First-principles data

[vdW-DF-cx] BaNiSn3 (space group I4mm): mean atomic volume = 25.0 A^3/atom